Calculated properties

Nb₃Zr₄N₈ (No. 2) (spin-paired calculation) was studied in r²SCAN, where its density equals 7.02 g/cm³, its cohesive energy equals 6.93 eV/atom and its states at Fermi level equals 0.258 per eV per atom.
Within revTPSS, Al₂Fe₂₁B₆ (No. 225) is found to have a density of 7.43 g/cm³ and a states at Fermi level of 0.73 per eV per atom.